Compound & Symmetry & Case & Theory & Remark & Total spin moment per cell [Bohr magnetons] & Maximum local spin moment [Bohr magnetons] \\
\hline
Cs2OsCl5Br & #107 & S_Br defect, substitution level 1/4 & r²SCAN+D3(BJ)-ATM & - & 9 & 1.441 \\
BiVO4 & #52 & Mo_V defect, substitution level 1/8 & r²SCAN & - & 1 & 0.353 \\
B4PAs2Sb & Pmm2 & neutral P interstitial, 64-atom cell & MGGAC & - & 0.978 & 0.115 \\
BaB2PbO6 & R-3 & N substituting for O, 1 in 24 & r²SCAN & - & 1 & 0.528 \\
Cu2HgSnS4 & #121 & Ni_Hg defect, substitution level 1/4 & PBEsol & doubtful: the moment doesn't fit the electron count, so bands are partly filled on this k-mesh & 1.111 & 0.593 \\
KLiZnO2 & C2/m & Bi substituting for Zn, 1 in 6 & PBEsol & - & 1 & 0.146 \\
delafossite CuAlO2 & #166 & Pd_Al defect, substitution level 1/13 & PBEsol & - & 1 & 0.544 \\
Ag2HgO4 & I41/a & neutral Ag vacancy, 28-atom cell & PBE0 & - & 3 & 0.638 \\